DFT results

According to DFT-LDA, the C2 S1 Si1 Ti4 (11-20) surface [P-6m2] (4.6 Å thin film) has a WF of 4.0 eV.
According to SevenNet-0 (machine-learned potential), Te substituting for As (site 7 of 7) in In5Ga2As7 [P1] (1 in 14) has an energy of substitution of 0.1 eV.
According to r2SCAN meta-GGA, Co4 In1 Mn1 [F-43m] has a density of states N(E) averaged over approximately E_F ± 0.4 eV of 0.833 states/eV per atom, an electron spin polarization in an energy window around E_F of -60.16 % and a maximum local spin moment of 3.834 μ_B.
According to r²SCAN+rVV10, a neutral Lu vacancy defect in Ag1 Cl6 Cs2 Lu1 [Fm-3m] (40 atoms per supercell) has a M_tot per cell of 2.996 μ_B and a maximum local spin moment of 0.387 μ_B.
At the r²SCAN+rVV10 level, Fe1 O3 Pb1 [R-3] (remark: doubtful) shows a cell length c of 19.52 Å.
At the r2SCAN meta-GGA level, Hf substituting for Y (10-fold site) in Y3Pd2 [R-3] (1 in 18) shows an energy of substitution of 0.7 eV.
According to DFT (PBEsol), Te substituting for Br (5-fold site) in CsBeBr3 [C2/m] (1 in 24) has a computed widest band gap in the vicinity of the Fermi level of 3.033 eV and a computed E_gap (HOMO-LUMO) of 0.361 eV.
According to HSE06 hybrid DFT, a neutral In-on-Bi antisite (site 1 of 2) in Ni2InBi [P-6m2] (36-atom cell) has a density of states N(E) averaged over approximately E_F ± 0.4 eV of 0.405 states/eV per atom.